Simulation summary

formula & symmetry & case & method & remark & result \\
\hline
anhydrite (CaSO4) & Cmcm & at 300 K & r²SCAN & - & ω at 50% κ$_{ph}$ accumulation 91 cm^-1; ω at 90% κ$_{ph}$ accumulation 192 cm^-1 \\
BaAuF$_{6}$ & P$\bar{1}$ & - & r²SCAN & - & V$_{zz}$ at the Au nucleus -24.7 ×10²¹ V/m²; EFG asymmetry parameter η at the Au site 0.12 \\
bilayer with BiITe on top of ZrNCl & - & - & r2SCAN+rVV10 with HSE06 band edges & - & conduction band discontinuity ΔE$_{c}$ (positive if higher in BiITe) -0.206 eV \\
SrMnN2 & P21/c & - & r2SCAN with spin–orbit coupling & - & orbital moment per Mn atom for M ∥ [−0.37 0 1] -0.011 μB; orbital magnetic moment of manganese with spins along [403] -0.013 μB \\
BaNb$_{2}$O$_{3}$(PO$_{4}$)$_{2}$ & R$\bar{3}$c & holes & HSE06 with spin–orbit coupling & The holes are so heavy that they may hop rather than move in bands, which the calculation assumes & 900 K Seebeck coefficient when doped to 1e+18 carriers per cubic centimeter 847 uV/K; 900 K Seebeck coefficient when doped to 1e+19 carriers per cubic centimeter 648 uV/K; 900 K Seebeck coefficient when doped to 1e+20 carriers per cubic centimeter 450 uV/K; 900 K Seebeck coefficient when doped to 1e+21 carriers per cubic centimeter 254 uV/K \\
Y3NiN & Cmcm & - & r²SCAN & - & ρλ along the worst axis 200 ×10⁻¹⁶ Ω m² \\
BiW$_{4}$O$_{12}$ & Fmmm & - & r2SCAN+U & - & electronic density of states at the Fermi level N(E$_{F}$) 0.11 per eV per atom \\
MnCu$_{4}$ & I4/m & - & r2SCAN with spin–orbit coupling & - & magnetocrystalline anisotropy K 0.054 MJ/m³; anisotropy energy E$_{ani}$ 0.020 meV per magnetic atom; magnetocrystalline anisotropy field μ₀H_A 0.17 T; magnetic hardness parameter √(K/(μ₀M_s²)) 0.34; theoretical maximum energy product 84 kJ/m³ \\
NiPd12Au6 & R-3 & - & r²SCAN & - & V$_{zz}$ at the Ni nucleus -1.07 ×10²¹ V/m²; EFG asymmetry parameter η at the Ni site 0.00; abs(C$_{Q}$) for Ni 4.19 MHz; maximum nickel nuclear quadrupole resonance (NQR) frequency 2.10 MHz; V$_{zz}$ at the Au nucleus -1.13 ×10²¹ V/m²; EFG asymmetry parameter η at the Au site 0.32 \\
SrYAgS$_{3}$ & C2/m & - & HSE06 with spin–orbit coupling & - & Seebeck coefficient α (undoped, direction of maximum σ, T = 900 K) -66 uV/K \\
Zr$_{2}$Cr$_{3}$Si & Cmcm & - & r²SCAN & - & Weiss temperature θ$_{W}$ -923 K \\
Cs$_{3}$CePu$_{2}$Se$_{6}$ & C2/m & - & r2SCAN+rVV10 shifted to the HSE06 gap & - & principal refractive index at 589 nm (axis nearly normal to the ab plane) 2.10; refractive index at 589 nm in a direction 5° from the a axis 2.27; refractive index at 589 nm for light polarized along b 2.29 \\